DFT results

According to PBE, rhombohedral Cd2AsCl (R-3m) (remark: without LO-TO splitting) has a highest phonon wavenumber at q = 0 (without LO–TO splitting) of 152 cm⁻¹.